Ruddlesden–Popper Cs2CdCl4(100) [#139], thickness t = 13.4 Å | GGA-PBE | E_vac − E_VBM: 5.99 eV
CsCl-type FeCo(110), thickness t = 7.9 Å | GGA-PBEsol | mean NN distance: 2.378 Å | separation of the film's two opposite outermost atomic planes: 5.987 Å | min. internuclear distance: 2.330 Å
δ-WN, neutral interstitial boron atom (B_i), 36-site supercell, μ_W at the W-rich limit | GGA-PBEsol | formation energy: 3.07 eV
NbC, (001)-cut slab, roughly 9 angstroms thick | GGA-PBEsol | electron work function: 3.64 eV
W2Mo [I4/mmm], (001) surface, 9.5 Å film | optB88-vdW | surface formation energy: 4.08 J m-2
rhombohedral InGaPSb [#160], neutral missing antimony atom (V_Sb) (next to 1 Ga and 3 In), supercell of 32 atoms | GGA-PBEsol | mean radial displacement of the defect's first coordination shell (positive outward): -0.263 Å | maximum host-atom displacement: 0.496 Å
wurtzite AlN [#186], neutral interstitial nitrogen (N_i), 36-site supercell, μ_N at the N-rich limit | GGA-PBE (remark: doubtful) | formation energy: 4.83 eV
orthorhombic Sb2Se3 [#62], neutral antisite selenium on the antimony sublattice (Se_Sb) (6-fold site), supercell of 40 atoms | HSEsol (remark: doubtful) | calculated maximum bandgap in the neighbourhood of the Fermi energy: 0.682 eV | net spin magnetisation per cell: 0.000 Bohr magnetons | highest spin magnetic moment among all atomic sites: 0.000 Bohr magnetons; vs experiment: undoped Sb2Se3 (Pnma): band gap = 1.2 eV (300 K)